Computed values

Task: estimate the DFT (r2SCAN) result for NbMo8(110) (I4/mmm, no. 139) (20.0 Å thin film).
Answer: near-Fermi-level density of states (DOS, window half-width ≈ 0.2 eV) 0.644 states/eV per atom

Q: What does hybrid DFT (HSE06) give for La2CoPtGe4 (Amm2)?
A: The near-Fermi-level density of states (DOS, window half-width ≈ 0.2 eV) is 0.358 states/eV per atom.

Q: What does optB88-vdW give for MgTi4Rh5(110) (P4/mmm, no. 123) (6.6 Å thin film) (remark: doubtful)?
A: The near-Fermi-level density of states (DOS, window half-width ≈ 0.2 eV) is 0.550 states/eV per atom.

Q: What does hybrid DFT (HSE06) give for a thin (110)-oriented layer of RhCu4Al5 (slab thickness ca. 9 Å, Miller indices {310} in the underlying cubic lattice, Ag substitution at the outermost Cu positions)?
A: The near-Fermi-level density of states (DOS, window half-width ≈ 0.2 eV) is 0.264 states/eV per atom.

Q: What does PBEsol+SOC give for the (110) surface of CrMn2Si (P4/mmm) (3.9 Å film) (remark: doubtful: the average over energy may be far from the value at the Fermi level itself, and can even change the other way)?
A: The near-Fermi-level density of states (DOS, window half-width ≈ 0.2 eV) is 0.740 states/eV per atom.

Task: estimate the DFT (r2SCAN) result for Ti5Sb3(101) (I4/mcm, no. 140) (9.6 Å thin film).
Answer: near-Fermi-level density of states (DOS, window half-width ≈ 0.2 eV) 0.902 states/eV per atom

Task: estimate the hybrid DFT (HSE06) result for Ti5AlPb2(101) (I4/mcm, no. 140) (9.3 Å thin film).
Answer: near-Fermi-level density of states (DOS, window half-width ≈ 0.2 eV) 0.737 states/eV per atom

Task: estimate the hybrid DFT (HSE06) result for HfZr2C3(110) (I4/mmm, no. 139) (9.3 Å thin film).
Answer: near-Fermi-level density of states (DOS, window half-width ≈ 0.2 eV) 0.111 states/eV per atom

Task: estimate the WC result for Au3In3Sn2(110) (Pmm2, no. 25) (9.5 Å thin film).
Answer: near-Fermi-level density of states (DOS, window half-width ≈ 0.2 eV) 0.384 states/eV per atom

Q: What does r2SCAN+SOC give for W3Si4 (I4/mmm, no. 139)?
A: The near-Fermi-level density of states (DOS, window half-width ≈ 0.2 eV) is 0.169 states/eV per atom.

Task: estimate the LDA+SOC result for the (001) surface of NpSe (Fm-3m) (11.4 Å film).
Answer: near-Fermi-level density of states (DOS, window half-width ≈ 0.2 eV) 3.118 states/eV per atom, maximum local spin moment 3.380 Bohr magnetons and highest atom-resolved orbital moment m_L in absolute value 3.659 Bohr magnetons

Task: estimate the DFT-PBEsol result for SrScAs (I4/mmm, no. 139).
Answer: near-Fermi-level density of states (DOS, window half-width ≈ 0.2 eV) 1.224 states/eV per atom, VRH shear modulus G 31.60 GPa, isotropic Young's modulus in the Voigt–Reuss–Hill (VRH) scheme 78.78 GPa, elastic stiffness coefficient c11 96.85 GPa, elastic stiffness coefficient c12 37.16 GPa and elastic stiffness coefficient c13 26.67 GPa

Task: estimate the hybrid DFT (HSE06) result for Sc4Co2Au(0001) (R-3m, no. 166) (7.1 Å thin film).
Answer: near-Fermi-level density of states (DOS, window half-width ≈ 0.2 eV) 0.527 states/eV per atom

Q: What does hybrid DFT (HSE06) give for the (001) surface of Sc4FeGa (C2/c) (10.6 Å film)?
A: The near-Fermi-level density of states (DOS, window half-width ≈ 0.2 eV) is 0.707 states/eV per atom.

Q: What does mBEEF give for LaScPd2Ga2 (P-3m1)?
A: The near-Fermi-level density of states (DOS, window half-width ≈ 0.2 eV) is 0.716 states/eV per atom.

Task: estimate the DFT (r2SCAN) result for the (11-20) surface of CoCuSn4 (R-3m) (8.8 Å film) (remark: doubtful).
Answer: near-Fermi-level density of states (DOS, window half-width ≈ 0.2 eV) 0.359 states/eV per atom